First-principles data

When a free-standing (001) film of 6 cation layers cut from polar orthorhombic (Pca21) HfO2 (polar axis c, at +3% biaxial strain, with 1 × (OH⁻ added on the positive face and H⁺ added on the negative face) per 28 Å² cell) is calculated with HSE06 on r2SCAN+rVV10 geometries (remark: not checked against measurements; sensitive to the arrangement of H; the k-mesh can miss a band edge), the IE (positive polar face) is 7.59 eV, the ionisation potential at the negatively polarised face is 6.99 eV, the electron affinity χ of the positively poled surface is 2.61 eV, the E_vac − E_CBM at the negative polar face is 2.01 eV and the theoretical E_g (counting any surface states) is 4.98 eV.
We ran r2SCAN+rVV10 on an isolated slab with 6 metal-atom layers built from bulk ferroelectric Pca21 Hf0.5Zr0.5O2 in the (001) orientation ([001] polar axis, Hf and Zr on alternating atomic planes, adsorption of 1 H2O per face plus transfer of 1 H⁺ from the positive to the negative face in each 26 Å² cell) (remark: not checked against measurements; sensitive to the arrangement of H; the k-mesh can miss a band edge) and found that its IE (positive polar face) is 6.90 eV, its ionisation potential at the negatively polarised face is 5.81 eV, its electron affinity χ of the positively poled surface is 2.68 eV, its E_vac − E_CBM at the negative polar face is 1.59 eV and its theoretical E_g (counting any surface states) is 4.22 eV.
We ran r2SCAN+rVV10 on a free-standing (001) slab of monoclinic (P21/c) ZrO2 with 6 cation layers (2 O replaced by 2 F apiece on each surface per 27 Å² cell) (remark: not checked against measurements; the k-mesh can miss a band edge) and found that its ionization energy averaged over both surfaces is 9.42 eV, its EA (average of both surfaces) is 5.12 eV and its theoretical E_g (counting any surface states) is 4.30 eV.
When a free-standing (100) film of 6 cation layers cut from cubic (fluorite, Fm-3m) CeO2 (with 2 H2O taken up on each face per 29 Å² cell) is calculated with r2SCAN+rVV10 (remark: not checked against measurements; sensitive to the arrangement of H; the k-mesh can miss a band edge), the ionization energy averaged over both surfaces is 6.30 eV, the EA (average of both surfaces) is 4.09 eV and the theoretical E_g (counting any surface states) is 2.22 eV.
We ran r2SCAN+rVV10 on a free-standing rutile (P42/mnm) TiO2(101) slab with 6 cation layers (cell: 2×1, cell area: 50 Å², HF uptake: 2 per face per cell) (remark: not checked against measurements; sensitive to the arrangement of H; the k-mesh can miss a band edge) and found that its ionization energy averaged over both surfaces is 7.80 eV, its EA (average of both surfaces) is 5.34 eV and its theoretical E_g (counting any surface states) is 2.46 eV.